| Formula | System | Theory | Mean bond length from Co to the ligand's ring N [Å] | Mean bond length from Co to hydroxide [Å] | Mean bond length from Co to water [Å] | Number of hydrogen bonds donated to the outer waters | Number of hydrogen bonds accepted from the outer waters |
|---|---|---|---|---|---|---|---|
| [Co(CH2N5)(OH)(H2O)4]+ in aqueous media | octahedral, singlet, ligand bound by 1 ring N; ligand, in any protonation state: 5-aminotetrazolate | B3LYP-D4/C-PCM with 12 explicit outer waters | 1.906 | 1.872 | 1.945 | 8 | 5 |